Calculated properties

With MACE-MPA-0 (machine-learned potential), we obtain for MnSb4 in Fmmm (remark: doubtful) a highest Γ-point phonon frequency of the simulation cell of 93.38 1/cm.